Calculated properties

[r2SCAN] Cr3C2 (Cmcm, no. 63): density of states within about 0.4 eV of the Fermi level = 0.757 states/eV per atom
[HSE06] ZrTa4C3 (P63/mmc), Ge substituting for C (site 1 of 2), 5.56% Ge: density of states within about 0.4 eV of the Fermi level = 0.350 states/eV per atom
[PBEsol] BaMg5Ga2 (Immm), neutral Mg vacancy (9-fold site), 32-atom cell: density of states within about 0.4 eV of the Fermi level = 0.456 states/eV per atom
[r2SCAN] ZrIr4Sn6 (I-42m, no. 121): density of states within about 0.4 eV of the Fermi level = 0.385 states/eV per atom
[PBEsol] Ti2NbGe (P2_1/m, no. 11): density of states within about 0.4 eV of the Fermi level = 0.874 states/eV per atom, highest zone-centre vibration of the computed cell = 276.4 cm⁻¹, energy of mixing from Ti3Ge and Nb3Ge in the Cmcm structure = 8.803 meV/atom
[HSE06] MnCo2CSn (P4/mmm, no. 123) (remark: doubtful: the cells may be in different spin or electronic states, so their differences needn't come from the stated change): density of states within about 0.4 eV of the Fermi level = 0.273 states/eV per atom, spin polarisation near the Fermi level = -40.24 %, largest spin moment on one atom = 3.050 μB
[HSE06] Hf5ZrAlAs2 (Amm2, no. 38): density of states within about 0.4 eV of the Fermi level = 0.256 states/eV per atom, energy of mixing from Zr6AlAs2 and Hf6AlAs2 in the P-62m structure = 12.57 meV/atom
[r2SCAN+SOC] YRh2GaSi (P4/nmm), Hf substituting for Y, 1 in 8: density of states within about 0.4 eV of the Fermi level = 0.430 states/eV per atom